Simulation summary

[HSE06] Ba₂MnSnO₆ in P-3m1, No. 164 (remark: doubtful: the k-points may have missed a band edge, or a crossing of bands): computed bandgap energy = 3.81 eV
[HSE06@PBE] HfSiO₄ (hafnium(IV) silicate) in P2, No. 3: computed bandgap energy = 6.42 eV [expt.: HfSiO4 (amorphous): band gap 6.0 eV]
[PBEsol] ZnGeN₂ (zinc germanium dinitride) in R-3m, No. 166: computed bandgap energy = 0.75 eV [expt.: ZnGeN2 (orthorhombic, Pna21): band gap 3.3 eV]
[r²SCAN] GeSi3C3Sn in P3m1, (11-20) surface, 8.4 Å film: computed bandgap energy = 0.00 eV